Computed values

Within r2SCAN+rVV10, a surface Hf atom (bonded to 5 F and O, and to N of the adsorbate; 1.7 Å below the adsorbate-free surface's top heavy atom) beside intact adsorbed N2H4 on amorphous HfO₂ with a surface fluorine density of 6.7 nm⁻² (coverage 0.84 per nm²) (remark: one small patch, and a learned potential made the glass; the surface is metastable, as it has a lower form; a bond of the surface opens) is found to have a shortest Hf–F bond of 1.91 Å, a largest bond length d(Hf–F) of 2.20 Å, a d(Hf–O) of 1.98 Å and an interatomic distance of the Hf-N bond (substrate to adsorbate) of 2.46 Å.